[r²SCAN] TiMoGa intermetallic (I4/mmm): V/N = 16 Å^3/atom
[r²SCAN] Mg2Ni2Zn intermetallic (P4/mbm): formation energy = -0.1 eV per atom
[r2SCAN+SOC] C14H20N2O2S (P2_1): r2SCAN-calculated gap including spin-orbit effects = 4.06 eV
[r²SCAN] Y2AgSn intermetallic (P2_1/m): mean Bader charge on yttrium atoms = 1.57 e, mean Bader charge on silver atoms = -1.40 e, mean Bader charge on tin atoms = -1.74 e
[HSE06] Rb2ErInI6 (rubidium erbium indium iodide) (R-3) (remark: 4f levels left out): calculated E_gap = 3.2 eV
[r2SCAN+U] Zn3Cr3O8 (zinc chromium oxide) (R-3m): ε2 at 0.5 eV excluding the intraband (Drude) term = 10, ε2 at 0.75 eV excluding the intraband (Drude) term = 1.5, ε2 at 1 eV excluding the intraband (Drude) term = 1.4, ε2 at 1.25 eV excluding the intraband (Drude) term = 1.3, ε2 at 1.5 eV excluding the intraband (Drude) term = 0.66, ε2 at 2 eV excluding the intraband (Drude) term = 0.40
[r²SCAN] VFe4Ni15 intermetallic (P4/mmm): mean Bader atomic volume of vanadium = 9.0 Å3, mean Bader atomic volume of iron = 10.1 Å3, mean Bader atomic volume of nickel = 11.2 Å3
[r²SCAN] Y4GeCBi (Cmcm): N(EF) with SOC = 0.55 per eV per atom
[r2SCAN+rVV10] ordered HgI0.5Br0.5 (I4mm): effective hole mass parallel to the ab plane = 0.67 m_0, hole eff. mass (c direction) = 2.1 m_0
[r²SCAN] TiAuGa intermetallic (Cmcm): calculated E_gap = 0.0 eV
[r²SCAN] LiLaGe2 (Pnma): mean Bader atomic volume of lithium = 3.6 Å3, mean Bader atomic volume of lanthanum = 24.0 Å3, mean Bader atomic volume of germanium = 29.5 Å3
[r²SCAN] Ca2La3Mg3 intermetallic (Immm): volume dependence of the magnetic moment, ∂ln m/∂ln V = 0.73, bulk modulus −V(∂P/∂V) = 27.0 GPa